Simulation summary

1. monoclinic Sb₂OS₂ (C2): r2SCAN+rVV10 density 4.82 g/cm³, energy above competing phases 241 meV/atom, cohesive energy 3.38 eV/atom [observed: Sb2OS2 (kermesite, P-1): density 4.7 g/cm³]
2. tetragonal AlCu₂ZrY (P4₂/mnm): DFT-r2SCAN density 6.04 g/cm³, energy above competing phases 57 meV/atom, cohesive energy 4.56 eV/atom, states at Fermi level 0.40 per eV per atom
3. rhombohedral La₂GeI₂ (R-3m): r2SCAN+rVV10 calculated band gap of a free layer 0.62 eV
4. orthorhombic FeMnAs (Pnma): DFT-r2SCAN magnetic moment 0.00 μB/atom